zinc-blende gallium phosphide, hafnium on the gallium site (Hf_{Ga}), charge -1, spin 1, about C3v symmetry, nucleus: Ga with 4 P at 2.34 to 2.37 Å, 3.91 Å from the atom with the most spin, mean of 3 alike; DD-PBE0 on HSE06 geometries; spin-up minus spin-down electron count in the atom's Voronoi cell: 0.023 electrons
w-aluminum nitride, mercury on the aluminum site (Hg_{Al}), charge +1, spin 1, about Cs symmetry, nucleus: Al with 4 N at 1.87 to 1.89 Å, 1.89 Å from the atom with the most spin, mean of 2 alike; PBEsol on HSE06 geometries; spin-up minus spin-down electron count in the atom's Voronoi cell: 0.002 electrons